## β-Si3N4(0001) with Cl and NH coverages of 6.0 and 6.0 nm⁻², etch step (*N)2(*NH)SiCl + HCl(g) + H2O(g) → (*N)(*NH)SiCl2 + *NH + H2O(g) (HCl breaking the Si-N back bond (to *N), with H2O as the proton's relay), 1.50 nm² surface cell
HSE06-D3(BJ)//r2SCAN+rVV10 results
remark: one edge is a state of the slab's back
computed E_gap (thin slab, incl. surface states, before reaction): 4.97 eV
slab valence band maximum (VBM) including surface states, relative to vacuum, before reaction: -7.07 eV
E_LUMO − E_vac of the slab before reaction: -2.10 eV